First-principles data

The (100) surface plane of MgSn (Pmmn) (8.9 Å film) was studied in LDA, where its electronic DOS in a window of about ±0.2 eV centered on the Fermi energy equals 0.456 states/eV per atom.
The (100) surface of WMoN2 (Imm2) (8.6 Å film) was studied in r2SCAN, where its electronic DOS in a window of about ±0.2 eV centered on the Fermi energy equals 0.516 states/eV per atom.
The (110) surface plane of Ru₂Pt₂NiAl₅ (P4mm) (6.5 Å film) was studied in PBE, where its electronic DOS in a window of about ±0.2 eV centered on the Fermi energy equals 0.492 states/eV per atom.
IrO2 (P42/mnm) was studied in vdW-DF-cx, where its electronic DOS in a window of about ±0.2 eV centered on the Fermi energy equals 0.472 states/eV per atom.
Within PBE, HfZrTiN3 (Imm2) is found to have an electronic DOS in a window of about ±0.2 eV centered on the Fermi energy of 0.397 states/eV per atom.
A 2D sheet of Ta₃VSe₈ (C2/m) (2 layers) was studied in r2SCAN, where its electronic DOS in a window of about ±0.2 eV centered on the Fermi energy equals 0.396 states/eV per atom.
Within LDA, a (100)-oriented film of LaCoSi (about 8 Å thick (on the ordered crystal's own axes), with Ga for the outermost Si) is found to have an electronic DOS in a window of about ±0.2 eV centered on the Fermi energy of 0.822 states/eV per atom.
The (100) surface plane of ThRhSi₃ (I4mm) (4.2 Å film) was studied in r2SCAN (remark: doubtful), where its electronic DOS in a window of about ±0.2 eV centered on the Fermi energy equals 0.471 states/eV per atom.